{"compound": "atomic Cl adsorbed on Rh(111) precovered with 4.0 Cl per nm²", "system": "1.01 nm² cell", "method": "rev-vdW-DF2", "sum of net atomic Bader charges over the adsorbate [e]": -0.36, "work-function difference between the surface with and without the adsorbate [eV]": 0.13, "wavenumber of the stiffest harmonic adsorbate mode [cm-1]": 235}
{"compound": "CH3C(C)CH adsorbed on Ru(0001) with an O precoverage of 9.8 nm⁻²", "system": "in-plane cell area 1.02 nm²", "method": "rev-vdW-DF2", "sum of net atomic Bader charges over the adsorbate [e]": -0.45, "work-function difference between the surface with and without the adsorbate [eV]": -0.78, "wavenumber of the stiffest harmonic adsorbate mode [cm-1]": 3047}
{"compound": "atomic nitrogen adsorbed on iridium (111) with oxygen preadsorbed at 9.7 atoms/nm²", "system": "in-plane cell area 1.03 nm²", "method": "rev-vdW-DF2", "remark": "the layer rearranges into a higher form than its reference, and a lower one may exist; the search may have missed a lower arrangement of the layer", "sum of net atomic Bader charges over the adsorbate [e]": -0.63, "work-function difference between the surface with and without the adsorbate [eV]": 0.12, "wavenumber of the stiffest harmonic adsorbate mode [cm-1]": 604}
{"compound": "Mo(CO)2 adsorbed on Mo(110) with an O precoverage of 11.4 nm⁻²", "system": "in-plane cell area 1.75 nm²", "method": "rev-vdW-DF2", "remark": "the layer has a lower arrangement that the search missed", "sum of net atomic Bader charges over the adsorbate [e]": 0.05, "work-function difference between the surface with and without the adsorbate [eV]": -0.29, "wavenumber of the stiffest harmonic adsorbate mode [cm-1]": 1965}
{"compound": "SiH2Cl2 adsorbed on bare bixbyite In2O3(111)", "system": "coverage 0.56 per nm², intact", "method": "r2SCAN+rVV10", "remark": "at best metastable, as a reacted form is lower in r2SCAN+rVV10", "adsorbate charge state from Bader charge analysis (net charge, electron gain negative) [e]": 0.11, "vacuum level shift upon adsorption [eV]": 0.81}
{"compound": "atomic N adsorbed on a-Al2O3 with 7.2 OH nm⁻²", "system": "areal density of adsorbates: 0.90 nm⁻²", "method": "r2SCAN+rVV10", "remark": "one small patch, and a learned potential made the glass; the surface is metastable, as it has a lower form; at best metastable, as a reacted form is lower in r2SCAN+rVV10; a bond of the surface opens", "adsorbate charge state from Bader charge analysis (net charge, electron gain negative) [e]": -0.93, "vacuum level shift upon adsorption [eV]": 0.26, "unsigned net spin moment of the adsorbate by Hirshfeld population analysis [μ_B]": 0.53}
{"compound": "CH2 adsorbed on α-quartz SiO2(0001) with 9.7 × 10¹⁴ geminal silanols per cm²", "system": "molecularly adsorbed at 0.70 per nm²", "method": "r2SCAN+rVV10", "remark": "at best metastable, as a reacted form is lower in r2SCAN+rVV10", "adsorbate charge state from Bader charge analysis (net charge, electron gain negative) [e]": -0.14, "vacuum level shift upon adsorption [eV]": -0.11, "unsigned net spin moment of the adsorbate by Hirshfeld population analysis [μ_B]": 0.00}
{"compound": "atomic F adsorbed on Si(111), with one F on each top Si atom", "system": "areal density of adsorbates: 0.87 nm⁻²", "method": "r2SCAN+rVV10", "remark": "an idealized termination; a bond of the surface opens", "adsorbate charge state from Bader charge analysis (net charge, electron gain negative) [e]": -0.86, "vacuum level shift upon adsorption [eV]": 0.04, "unsigned net spin moment of the adsorbate by Hirshfeld population analysis [μ_B]": 0.01}